interstitial hydrogen near the interface between amorphous ZrO2 and the underlying amorphous Al2O3 (1.4 Å into the amorphous Al2O3 from interface 2, bonded to 1 O at charge +1, bonded to 1 Zr at charge -1) was studied in TASK (remark: one site in one model; a metastable level in HSE06; the H stays a proton, with its electrons on the stack's own atoms; the same calculation in HSE06 missed its lab check), where its (0/-1) charge transition level above the VBM of amorphous ZrO2 equals 2.56 eV.